Computed values

1. pristine (0001) facet of hexagonal-phase La2O3, N atom (bonded to 2 O and La of the surface) of reacted NF3 (split into NO (with O from the slab, on La and O) and 3 × F (on La)), adsorption density 0.83 nm⁻²: HSE06 ΔSCF on r2SCAN+rVV10 geometries (remark: its lab check passed, but had no case like this; other products may be lower; a little less sure, as it converged slowly) N 1s core ionization energy (relative to the vacuum level of the surface with no adsorbate, calibrated using one experimental peak) 407.96 eV
2. pristine GaN(10-10), surface N atom (bonded to 3 Ga, and to Si of the adsorbate; 0.1 Å above the adsorbate-free surface's top heavy atom) beside reacted SiH3(NiPr2) (split into C6H16NSi (on Ga and N) and H (on Ga)), adsorption density 1.01 nm⁻²: r2SCAN ΔSCF on r2SCAN+rVV10 geometries (remark: its lab check passed, but had no case like this; other products may be lower) N 1s core ionization energy (relative to the vacuum level of the surface with no adsorbate, calibrated using one experimental peak) 402.36 eV, N 1s relative binding energy (substrate line set to zero) 0.57 eV, N 1s core-level shift excluding final-state screening, relative to the same line of the substrate 0.20 eV, N 1s XPS shift due to final-state effects, measured from the substrate's own peak 0.37 eV
3. bare β-Si3N4(0001), surface N atom (bonded to 2 Si, and to B of the adsorbate; 0.2 Å below the adsorbate-free surface's top heavy atom) beside reacted BF3 (split into BF2 (on N and Si) and F (on Si)), coverage 0.67 per nm²: r2SCAN ΔSCF on r2SCAN+rVV10 geometries (remark: its lab check passed, but had no case like this; the surface is metastable, as it has a lower form; other products may be lower) N 1s core ionization energy (relative to the vacuum level of the surface with no adsorbate, calibrated using one experimental peak) 404.34 eV, N 1s relative binding energy (substrate line set to zero) 1.70 eV, N 1s core-level shift excluding final-state screening, relative to the same line of the substrate 1.18 eV, N 1s XPS shift due to final-state effects, measured from the substrate's own peak 0.52 eV
4. Al2O3 (amorphous) contacted on both sides by TiN(001), added N atom (bonded to 3 Al at 1.81 to 1.90 Å and 1 Ti at 2.06 Å; 2.1 Å into the amorphous Al2O3 from the electrode's outer plane) at N on O's site (2.1 Å into the amorphous Al2O3 from the electrode's outer plane) in a stack: r2SCAN ΔSCF (remark: atoms' shifts narrowly missed their lab check; one small model of the interface; the stack has a lower, rebuilt form) N 1s CEBE (zero at E_F, scale calibrated to one measured line) 396.38 eV, N 1s XPS chemical shift from the mean line of the electrode interior in the defect-free stack -0.75 eV
5. fluorinated monoclinic HfO2(001), with 7.6 bridging F per nm², N atom (bonded to N) of intact adsorbed N2O, coverage 0.95 per nm²: HSE06 ΔSCF on r2SCAN+rVV10 geometries (remark: its lab check passed, but had no case like this; one of several forms of this termination; the surface is metastable, as it has a lower form; less sure, as electrons probably drifted into a level that the hole pulls down) N 1s core ionization energy (relative to the vacuum level of the surface with no adsorbate, calibrated using one experimental peak) 408.52 eV
6. Mo(110), with half a layer of O in threefold hollows (2×1), N atom (in C8H21N2Si; bonded to 2 C and Si; one of 2 alike) of reacted SiH2(NEt2)2 (split into C8H21N2Si (on O) and H (on Mo)), coverage 0.55 per nm²: r2SCAN ΔSCF on r2SCAN+rVV10 geometries (remark: its lab check passed, but had no case like this; other products may be lower) binding energy of the N 1s photoemission line (zero at the Fermi level, calibrated using one measured line) 398.11 eV
7. a-SiO2 with OH coverage of 4.1 nm⁻², N atom (in C6H18N3Ta; bonded to 2 C and Ta; one of 3 alike) of the adsorbed product of the step O-H* + O-Ta(NMe2)4* → (O)2Ta(NMe2)3* + HNMe2 (earlier: Ta(NMe2)5 binds at O-H and loses NMe2 as HNMe2), adsorption density 0.69 nm⁻²: HSE06 ΔSCF on r2SCAN+rVV10 geometries (remark: its lab check passed, but had no case like this; one small patch, and a learned potential made the glass; the surface is metastable, as it has a lower form; the product may have lower forms) N 1s core ionization energy (relative to the vacuum level of the surface with no adsorbate, calibrated using one experimental peak) 403.78 eV
8. clean monoclinic ZrO2(-111) surface, N atom (bonded to 3 H, and to Zr of the surface; donating an H bond to O) of intact adsorbed NH3, adsorption density 0.75 nm⁻²: HSE06 ΔSCF on r2SCAN+rVV10 geometries (remark: its lab check passed, but had no case like this) N 1s core ionization energy (relative to the vacuum level of the surface with no adsorbate, calibrated using one experimental peak) 405.54 eV
9. bare Ir(111), N atom (in C8H20N2Si; bonded to 2 C and Si) of reacted SiH2(NEt2)2 (split into C8H20N2Si (on Ir) and 2 × H (on Ir)), coverage 0.63 per nm²: PBEsol ΔSCF on r2SCAN+rVV10 geometries (remark: its lab check passed, but had no case like this; other products may be lower) binding energy of the N 1s photoemission line (zero at the Fermi level, calibrated using one measured line) 398.15 eV
10. amorphous HfO2 and amorphous SiO2 between TiN(001) electrodes with 1.7 more O per nm², N atom (bonded to 6 Ti at 2.09 to 2.13 Å; 3.5 Å from the defect's centre; 2.1 Å into the electrode from the electrode's outer plane against the amorphous HfO2) at interstitial H (3.2 Å into the electrode from the electrode's outer plane against the amorphous HfO2) in a stack: r2SCAN ΔSCF (remark: atoms' shifts narrowly missed their lab check; one small model of the interface; the stack has a lower, rebuilt form) N 1s CEBE (zero at E_F, scale calibrated to one measured line) 397.23 eV, N 1s XPS chemical shift from the mean line of the electrode interior in the defect-free stack 0.05 eV
11. bare Cu(111), N atom (bonded to 2 C and Zr, and to Cu of the surface; one of 2 alike) of intact adsorbed Zr(NMe2)4, coverage 0.67 per nm²: r2SCAN ΔSCF on r2SCAN+rVV10 geometries (remark: its lab check passed, but had no case like this) binding energy of the N 1s photoemission line (zero at the Fermi level, calibrated using one measured line) 398.20 eV
12. a-Ta2O5 with OH coverage of 4.7 nm⁻², N atom (in C8H24N4Ta; bonded to 2 C and Ta; accepting an H bond from O; one of 4 alike) of the adsorbed product of the step O-H* + Ta(NMe2)5 → O-Ta(NMe2)4* + HNMe2, adsorption density 0.79 nm⁻²: r2SCAN ΔSCF on r2SCAN+rVV10 geometries (remark: its lab check passed, but had no case like this; one small patch, and a learned potential made the glass; the surface is metastable, as it has a lower form; the product may have lower forms) N 1s core ionization energy (relative to the vacuum level of the surface with no adsorbate, calibrated using one experimental peak) 402.28 eV
13. TiN(111)/Hf0.5Zr0.5O2 (orthorhombic)/TiN(111) + 5.6 O/nm², N atom (bonded to 6 Ti at 2.13 to 2.17 Å; 3.0 Å from the defect's centre; 3.5 Å into the electrode from the electrode's outer plane that the polarization points away from) at an N vacancy (3.5 Å into the electrode from the electrode's outer plane that the polarization points towards) in a stack: r2SCAN ΔSCF (remark: atoms' shifts narrowly missed their lab check; one small model of the interface; the oxide has a head-to-head domain wall) N 1s CEBE (zero at E_F, scale calibrated to one measured line) 397.02 eV, N 1s XPS chemical shift from the mean line of the electrode interior in the defect-free stack 0.04 eV
14. TaN(001)/a-Al2O3/TaN(001) stack with 4.8 extra O atoms per nm², N atom (bonded to 5 Ta at 2.07 to 2.34 Å; 2.3 Å from the defect's centre; 4.0 Å into the electrode from the electrode's other outer plane) at interstitial O (3.3 Å into the electrode from the electrode's outer plane) in a stack: LAK ΔSCF on r2SCAN geometries (remark: atoms' shifts narrowly missed their lab check; one small model of the interface; the stack has a lower, rebuilt form; includes a wider rearrangement of the stack) N 1s CEBE (zero at E_F, scale calibrated to one measured line) 397.00 eV, N 1s XPS chemical shift from the mean line of the electrode interior in the defect-free stack -1.11 eV
15. clean Ge(100)-p(2×2) surface with asymmetric dimers, N atom (in C6H14N; bonded to 2 C, and to Ge of the surface) of the adsorbed product of the step SiH3(NiPr2) → SiH3* + NiPr2*, adsorption density 0.78 nm⁻²: PBEsol ΔSCF on r2SCAN+rVV10 geometries (remark: its lab check passed, but had no case like this; the product may have lower forms) N 1s core ionization energy (relative to the vacuum level of the surface with no adsorbate, calibrated using one experimental peak) 402.44 eV
16. pristine TiN(100), surface N atom (bonded to 5 Ti, and to Si of the adsorbate; level with the adsorbate-free surface's top heavy atom) beside intact adsorbed SiH3(NMe2), adsorption density 0.86 nm⁻²: r2SCAN ΔSCF on r2SCAN+rVV10 geometries (remark: its lab check passed, but had no case like this) binding energy of the N 1s photoemission line (zero at the Fermi level, calibrated using one measured line) 397.45 eV, N 1s relative binding energy (substrate line set to zero) 0.23 eV, N 1s core-level shift excluding final-state screening, relative to the same line of the substrate -0.07 eV, N 1s XPS shift due to final-state effects, measured from the substrate's own peak 0.30 eV